Computed values

r2SCAN+rVV10 on rescaled r2SCAN geometries run on CuAl2 (I4/mcm), P migration by the interstitial mechanism (remark: not checked against measurements) finished: Em (3D diffusion, without ZPE) = 1.56 eV, activation energy for three-dimensional migration including r2SCAN zero-point energy = 1.54 eV